Simulation summary

Formula; Symmetry; System; Functional; Remark; Result
ZrO₂(1̄11) (monoclinic, hydroxylated, bridging OH at 4.5 nm⁻²); -; "surface Zr atom (bonded to 6 O, and to O of the adsorbate; 1.6 Å below the adsorbate-free surface's top heavy atom; one of 2 alike) beside the adsorbed product of the step O-H* + MoO2Cl2 → O-MoO2Cl* + HCl, coverage 0.75 per nm²"; HSE06 ΔSCF on r²SCAN+rVV10 geometries; "its lab check passed, but had no case like this; the product may have lower forms; less sure for a transition metal in a compound"; core-level Zr 3d5/2 binding-energy shift (relative to the substrate's own line) 0.05 eV
the gas-phase reaction Os(CO)4 → Os(CO)3 + CO; -; -; a collision-limit estimate on PBE0-D3(BJ); not checked against measurements; "log10 of an upper bound on the high-pressure rate constant in s⁻¹ (200 °C) -4.3; log10 of an upper bound on the high-pressure rate constant in s⁻¹ (300 °C) -0.3; log10 of an upper bound on the high-pressure rate constant in s⁻¹ (400 °C) 2.5"
zinc blende SiC; -; sodium-on-silicon substitution; r²SCAN with HSE06 band edges; a charge may not be stable; "transition level above valence band (-1/-2) 2.19 eV; transition level below conduction band (-1/-2) 0.03 eV"
a-InGaZnO (In:Ga:Zn = 3:1:1); -; "Zn atom (bonded to 4 O and 1 H; to 5 O without the defect; 1.87 Å from the defect) at an O vacancy holding two H (charge 0; as two H on metals; the missing O was bonded to 1 In and 3 Zn; nearest metals Zn at 1.9 Å, Zn at 2.1 Å, In at 2.1 Å, Zn at 2.8 Å and Zn at 3.3 Å)"; HSE06 on r²SCAN geometries; "such values missed their lab check; a learned potential made the glass"; quadrupole coupling C_Q of ⁶⁷Zn -22.2 MHz
B at the coherent interface of Rh(111) with Ru(0001); -; one solute atom per 0.75 nm², matched at 1:1 surface cells, rotated by 0°, Ru strained by -0.6% and -0.6%; RPBE; "the same calculation in r2SCAN missed its lab check; an idealized interface, with no sites tried inside the Ru; the conductor would break within itself first"; Rice-Wang change in the work of separation per solute atom (negative if embrittling) (solute on the Rh fracture surface) -0.17 eV
N_O defect in a-In-Ga-Zn-O with a cation ratio of In:Ga:Zn = 1:1:4; -; at an O site originally bonded to Zn at 1.91 Å, Zn at 1.95 Å, Zn at 1.96 Å, In at 2.18 Å, Fermi level at the conduction band minimum, against ½N2 and ½O2; HSE06 (relaxed in HSE06); "a learned potential made the glass; not checked against measurements, and a related check on crystals missed; one site in one model"; "formation energy (charge +1) 6.03 eV; formation energy (charge 0) 4.92 eV; formation energy (charge -1) 4.35 eV"
Al(N(CH₃)₂)2(acac)* → Al(N(CH₃)₂)2* + acac* on the Al/Sc-terminated Al₃Sc(111) surface; -; acac: acetylacetonate; rev-vdW-DF2; "this method missed its lab check; DFT didn't follow the whole path"; "activation barrier from the adsorbed reactant 0.81 eV; energy of the transition state relative to the gas-phase reactant -1.22 eV"
the reaction SiF2* → SiF* + F* on Si-terminated hexagonal MoSi2(10-11); -; -; optB88-vdW//rev-vdW-DF2; not checked against measurements; reaction energy (each species adsorbed separately) 0.15 eV
NiSi2; Fm-3m; randomly placed B atoms on Si sites, 5.8 per 100 lattice sites, or 9% of the Si sites, atoms at rest, averaged over directions; PBEsol + Kubo-Greenwood; "not checked against measurements; over 15% unsure, as the sampled cells differ; the extrapolation to zero broadening is over 20% unsure"; "residual resistivity 7.5 μΩ cm; residual resistivity per defect concentration 1.3 μΩ cm per % of sites"
underdense amorphous InGaZnO₄ of density 5.24 g/cm³; -; "Zn atom (bonded to 4 O; 2.51 Å from the defect) at interstitial H (charge -1; as H on metal; nearest metals In at 1.8 Å, Zn at 2.0 Å, Zn at 2.4 Å, Zn at 2.5 Å and In at 3.2 Å)"; r2SCAN; "not checked against measurements; a learned potential made the glass; usually not the lowest form at this charge; without the cell's charged background, about 0.2 eV higher per unit of positive charge; with the core hole its sign may differ"; "initial-state Zn 1s binding-energy shift (relative to its element's mean in the defect-free film) -0.30 eV; initial-state Zn 1s binding-energy shift (relative to the same atom without the defect) -0.17 eV"
a-InGaZnO (In:Ga:Zn = 1:3:2); -; O atom (bonded to 1 In, 2 Ga and 1 Zn at 1.94 to 2.09 Å), defect-free, quenched sample 7; r²SCAN with semicore states; "such values missed their lab check; a learned potential made the glass"; quadrupole coupling C_Q of ¹⁷O 1.68 MHz
decomposition of chemisorbed or physisorbed C₂H₆ to surface-bound C₂H₅ and H on Co/Si-terminated CoSi(100); -; -; harmonic transition-state theory on rev-vdW-DF2; this method missed its lab check on barriers; "log10 of the forward rate constant in s⁻¹ (200 °C) 5.7; log10 of the forward rate constant in s⁻¹ (300 °C) 6.8; log10 of the forward rate constant in s⁻¹ (400 °C) 7.6; log10 of the backward rate constant in s⁻¹ (300 °C, per site at unit coverages) 8.9; log10 of the reaction probability per collision from the gas (300 °C) -4.8"